With optB88-vdW, we obtain for Ag substituting for Ca in Cs2Ca2PAs (P4mm) (1 in 8) (remark: doubtful: it includes the strain energy of another functional's geometry) a substitution energy of 2.70 eV.

With PET-MAD-S 1.6 (machine-learned potential), we obtain for the Hg_In defect in In (I4/mmm, no. 139) (substituted fraction x = 1/32) a substitution energy of 0.06 eV.

Calculations on the Zn_Ag defect in LaPt₄Ag (F-43m, no. 216) (substituted fraction x = 1/8) with DFT (PBEsol) yield a substitution energy of -0.36 eV.

With MACE-MPA-0 (machine-learned potential), we obtain for the Cd_In defect in MgHf₄InC₂ (P-6m2, no. 187) (substituted fraction x = 1/4) a substitution energy of 0.47 eV.

Calculations on the Cu_Ga defect in Pt₄GaSi (P4/mmm, no. 123) (substituted fraction x = 1/4) with HSE06 hybrid DFT yield a substitution energy of 2.10 eV.

Calculations on the Lu_Sc defect in Sc₂ZnAl₃ (R-3m, no. 166) (substituted fraction x = 1/8) with r2SCAN+SOC (remark: doubtful: it includes the strain energy of another functional's geometry) yield a substitution energy of 0.05 eV.

With HSE06 hybrid DFT, we obtain for the Si_P defect (next to 1 Nb and 5 Ta) in TaNbP₂ (Pc, no. 7) (substituted fraction x = 1/16) a substitution energy of 1.85 eV.

Calculations on the Ge_Si defect (next to 6 Fe, 1 Mn and 6 Si) in MnFe₃Si₄ (R3, no. 146) (substituted fraction x = 1/16) with DFT (PBEsol) yield a substitution energy of 1.02 eV.

Calculations on the Al_Ga defect (site 2 of 2) in Sc₉Ga₃O₂ (P-3m1, no. 164) (substituted fraction x = 1/6) with r2SCAN+SOC yield a substitution energy of 0.35 eV.

Calculations on the Sc_Al defect (6-fold site) in δ-Al₃Ni₂ (substituted fraction x = 1/18) with HSE06 hybrid DFT yield a substitution energy of 0.85 eV.

Calculations on the Lu_Sc defect in ScNi₂Al₂ (P4/nmm, no. 129) (substituted fraction x = 1/8) with MACE-MPA-0 (machine-learned potential) yield a substitution energy of -0.14 eV.

Calculations on Bi substituting for Si in SiSb4Te7 (P-3m1) (1 in 4) with r2SCAN meta-GGA (remark: doubtful: it includes the strain energy of another functional's geometry) yield a substitution energy of -0.35 eV.

Calculations on the W_Ti defect in Mg₂TiPd₉ (P4/mmm, no. 123) (substituted fraction x = 1/4) with HSE06 hybrid DFT (remark: doubtful) yield a substitution energy of 2.16 eV.

Calculations on Hf substituting for Lu in Lu3Al5O12 (Ia-3d) (1 in 12) with AM05 (remark: doubtful: it includes the strain energy of another functional's geometry) yield a substitution energy of 2.29 eV.

With HSE06 hybrid DFT, we obtain for the Nb_Ti defect (site 3 of 4) in HfTi₄C₂N₃ (R3m, no. 160) (substituted fraction x = 1/16) a substitution energy of 1.06 eV.

Calculations on the Os_Ru defect in Sc₄RuAg (P4/mmm, no. 123) (substituted fraction x = 1/4) with PET-MAD-S 1.6 (machine-learned potential) yield a substitution energy of 0.22 eV.